DFT results

At the DFT-r2SCAN level, a neutral Co vacancy in Fe3Co4Si (I4/mmm) (Co-rich) shows a defect formation enthalpy ΔH$_f$ of 1.59 eV.
According to DFT-r2SCAN, a neutral O vacancy in CaMgGeO4 (Pnma) (O-rich) has a defect formation enthalpy ΔH$_f$ of 4.10 eV.
At the DFT-r2SCAN level, a neutral missing N atom in Hf$_2$TiN$_2$ (No. 12) (N-rich conditions) shows a defect formation enthalpy ΔH$_f$ of 4.20 eV.
According to DFT-r2SCAN, a neutral missing Fe atom in Fe$_5$Ir$_7$ (No. 65) (Fe-rich conditions) has a defect formation enthalpy ΔH$_f$ of 1.85 eV.